crystal  system  method  remark  C 1s core-level binding energy (CLBE, from the surface's pre-adsorption vacuum level, aligned to one measured peak) [eV]
clean m-HfO2(-111)  C atom (in C6H18N3Sn; bonded to 3 H and N; C-N 1.47 Å; one of 5 alike) of the adsorbed product of the step Sn(NMe2)4 → Sn(NMe2)3* + NMe2*, adsorbed at an areal density of 0.76/nm²  PBEsol ΔSCF on r²SCAN+rVV10 geometries  its lab check passed, but had no case like this; the product may have lower forms  291.10